Computed values

We ran r2SCAN+rVV10 on LiHgZnInSe2S2 (space group P1) and found that its crystal density is 5.30 g/cm3, its decomposition energy (negative if stable) is 34 meV/atom and its cohesive energy per atom is 3.09 eV per atom.
When selenious anhydride (space group P21) is calculated with r2SCAN+rVV10, the crystal density is 4.03 g/cm3 and the decomposition energy (negative if stable) is 43 meV/atom. Experiment gives SeO2 (downeyite, P42/mbc) a density of 4.161 g/cm³ (X-ray).
When B2Mg3Ni7 (space group R-3m) is calculated with DFT (r2SCAN), the crystal density is 6.02 g/cm3, the decomposition energy (negative if stable) is -15 meV/atom, the cohesive energy per atom is 4.47 eV per atom and the electronic density of states at the Fermi level N(EF) is 0.44 per eV per atom.
When Fe3Mn2 (space group C2/c) is calculated with DFT (r2SCAN), the crystal density is 6.94 g/cm3, the decomposition energy (negative if stable) is 175 meV/atom, the cohesive energy per atom is 3.92 eV per atom and the electronic density of states at the Fermi level N(EF) is 0.56 per eV per atom.
When MnSb3Zr2 (space group P-4m2) is calculated with DFT (r2SCAN), the crystal density is 7.25 g/cm3, the decomposition energy (negative if stable) is 87 meV/atom, the cohesive energy per atom is 4.24 eV per atom and the electronic density of states at the Fermi level N(EF) is 0.51 per eV per atom.
When In4Mg2S7Se (space group Cm) is calculated with DFT (r2SCAN), the crystal density is 4.25 g/cm3, the decomposition energy (negative if stable) is 14 meV/atom and the cohesive energy per atom is 3.61 eV per atom.
We ran DFT (r2SCAN) on B2PrPt6 (space group P6/mmm) and found that its crystal density is 14.85 g/cm3, its decomposition energy (negative if stable) is 53 meV/atom and its electronic density of states at the Fermi level N(EF) is 0.38 per eV per atom.
We ran r2SCAN+rVV10 on Hg4MgTe5 (space group I-4m2) and found that its crystal density is 7.06 g/cm3, its decomposition energy (negative if stable) is 7 meV/atom and its cohesive energy per atom is 2.06 eV per atom.
When Co20TaSe42 (space group P-3) is calculated with r2SCAN+rVV10, the crystal density is 6.87 g/cm3, the decomposition energy (negative if stable) is 71 meV/atom, the cohesive energy per atom is 3.84 eV per atom and the electronic density of states at the Fermi level N(EF) is 0.58 per eV per atom.
We ran DFT (r2SCAN) on Ru2TiV2 (space group I4/mmm) and found that its crystal density is 8.52 g/cm3, its decomposition energy (negative if stable) is 39 meV/atom, its cohesive energy per atom is 5.84 eV per atom and its electronic density of states at the Fermi level N(EF) is 0.73 per eV per atom.
When Ca5STe4 (space group R-3m) is calculated with r2SCAN+rVV10, the crystal density is 4.11 g/cm3, the decomposition energy (negative if stable) is 33 meV/atom and the cohesive energy per atom is 4.42 eV per atom.
We ran DFT (r2SCAN) on AlAu4Be2Ir2 (space group I4/mmm) and found that its crystal density is 15.97 g/cm3, its decomposition energy (negative if stable) is 0 meV/atom, its cohesive energy per atom is 4.79 eV per atom and its electronic density of states at the Fermi level N(EF) is 0.19 per eV per atom.
When zinc aluminum selenide (space group Fd-3m) is calculated with DFT (r2SCAN), the crystal density is 4.87 g/cm3, the decomposition energy (negative if stable) is 42 meV/atom and the cohesive energy per atom is 3.63 eV per atom. Experiment gives it a density of 4.84 g/cm³ (spinel, high-pressure phase, made at 4.5 GPa and 400 C, X-ray density).
We ran r2SCAN+rVV10 on Ba2LaO3 (space group Immm) and found that its crystal density is 6.62 g/cm3, its decomposition energy (negative if stable) is 39 meV/atom, its cohesive energy per atom is 5.81 eV per atom and its electronic density of states at the Fermi level N(EF) is 0.26 per eV per atom.
When Cs2Hf2O5 (space group C2/m) is calculated with DFT (r2SCAN), the crystal density is 6.38 g/cm3, the decomposition energy (negative if stable) is 39 meV/atom and the cohesive energy per atom is 6.17 eV per atom.
When ScHf7Au8In8 (space group F-43m) is calculated with DFT (r2SCAN), the crystal density is 11.78 g/cm3, the decomposition energy (negative if stable) is 9 meV/atom, the cohesive energy per atom is 4.50 eV per atom and the electronic density of states at the Fermi level N(EF) is 0.32 per eV per atom.
When C3GaHf2Sc2 (space group R-3m) is calculated with DFT (r2SCAN), the crystal density is 7.78 g/cm3, the decomposition energy (negative if stable) is 31 meV/atom, the cohesive energy per atom is 6.67 eV per atom and the electronic density of states at the Fermi level N(EF) is 0.34 per eV per atom.
When ScHfCu2As3 (space group R3m) is calculated with DFT (r2SCAN), the crystal density is 7.61 g/cm3, the decomposition energy (negative if stable) is 6 meV/atom, the cohesive energy per atom is 4.64 eV per atom and the electronic density of states at the Fermi level N(EF) is 0.14 per eV per atom.
When AsLa2P (space group R-3m) is calculated with r2SCAN+rVV10, the crystal density is 5.58 g/cm3, the decomposition energy (negative if stable) is 2 meV/atom, the cohesive energy per atom is 5.59 eV per atom and the electronic density of states at the Fermi level N(EF) is 0.02 per eV per atom.
We ran DFT (r2SCAN) on NaZn6Mo16TcO56 (space group P1) and found that its crystal density is 3.36 g/cm3, its decomposition energy (negative if stable) is 72 meV/atom and its cohesive energy per atom is 5.27 eV per atom.
When Bi2CsCu12Ni4Si14Tb7 (space group P4/mmm) is calculated with DFT (r2SCAN), the crystal density is 7.43 g/cm3, the decomposition energy (negative if stable) is 17 meV/atom and the electronic density of states at the Fermi level N(EF) is 0.31 per eV per atom.
We ran DFT (r2SCAN) on Mn4VN5 (space group I4/m) and found that its crystal density is 6.16 g/cm3, its decomposition energy (negative if stable) is 43 meV/atom, its cohesive energy per atom is 4.85 eV per atom and its electronic density of states at the Fermi level N(EF) is 0.34 per eV per atom.
We ran DFT (r2SCAN) on Co16Ge12MoNb15Si4 (space group I-43m) and found that its crystal density is 7.87 g/cm3, its decomposition energy (negative if stable) is 36 meV/atom, its cohesive energy per atom is 5.57 eV per atom and its electronic density of states at the Fermi level N(EF) is 0.23 per eV per atom.
When barium cuprate (space group P42/mmc) is calculated with r2SCAN+U, the crystal density is 6.40 g/cm3 and the decomposition energy (negative if stable) is 29 meV/atom.